First-principles data

monoclinic TiTa2C2 (space group C2/c, No. 15) by r2SCAN -> net magnetic moment 0.00 μB per atom
orthorhombic LaPS (space group Pnma, No. 62) by HSE06, with r2SCAN's spin-orbit correction -> calculated band gap in the cell 0.77 eV